Simulation summary

When the reaction N-H* + MoOCl4 → N-MoOCl3* + HCl on α-cristobalite SiO2(101) with 4.9 NH2 per nm² (1.63 nm² cell) is calculated with r2SCAN+rVV10 (remark: not checked against measurements; the slab has a lower form; the surface is metastable, as it has a lower form), the net reaction energy with reactants and products at infinite separation is -0.35 eV. When MoCl5 adsorbed on W(110), with half a layer of O in threefold hollows (2×1) (1.13 nm² cell, gas at 10 Pa) is calculated with transition-state theory on rev-vdW-DF2//r2SCAN+rVV10 (remark: not checked against measurements), the log10 of the equilibrium fractional coverage of the molecular (non-dissociated) precursor state at 250 °C, ignoring its reactions is 0.0. When butanethiol adsorbed on (-111) facet of monoclinic HfO2 bearing 2.3 terminal and 2.3 bridging hydroxyl (OH) groups per square nanometer (10 Pa gas pressure, 1.31 nm² cell) is calculated with transition-state theory on optB88-vdW//r2SCAN+rVV10 (remark: not checked against measurements), the log10 of the equilibrium fractional coverage of the molecular (non-dissociated) precursor state at 250 °C, ignoring its reactions is -2.5. We ran transition-state theory on optB88-vdW//r2SCAN+rVV10 on the reaction C2H5S* → C2H4 + SH* at a full inhibitor layer of ethanethiol (bound by EtSH → C2H5S* + ½ H2; 6.1 per nm²) on bare Cu(111) (1.48 nm² cell) (remark: r2SCAN+rVV10 missed its lab check on layers' densities and losses; a lower path may exist; with estimated vibrations) and found that its Arrhenius E_a,fwd at 250 °C is 1.54 eV, its base-10 logarithm of the forward rate constant in s⁻¹ at 250 °C is -1.5 and its log10 of the backward rate constant (s⁻¹) at 250 °C is 7.2. When tricarbonyl(trimethylenemethane)ruthenium adsorbed on a full inhibitor layer of p-toluidine (bound by toluidine → C7H8N* + ½ H2; 5.6 per nm²), less one molecule per cell, on clean TiN(100) (1.78 nm² periodic slab model) is calculated with rev-vdW-DF2//r2SCAN+rVV10 (remark: not checked against measurements; its electronic state is in doubt), the non-dissociative adsorption energy (negative if bound) is -0.42 eV. We ran transition-state theory on r2SCAN+rVV10 on bis(diethylamino)silane adsorbed on a full inhibitor layer of butanethiol (bound by BuSH → C4H9S* + ½ H2; 5.7 per nm²) on clean ruthenium (0001) surface (10 Pa gas pressure, 1.57 nm² cell) (remark: not checked against measurements; with estimated vibrations) and found that its log10 of the equilibrium fractional coverage of the molecular (non-dissociated) precursor state at 250 °C, ignoring its reactions is -9.9.